* yttrium scandium boride (YScB₄) in Pmmm, m/n superlattice, m = 1, n = 1: r2SCAN average nearest-neighbor distance around Y (CN = 12) 2.652 Å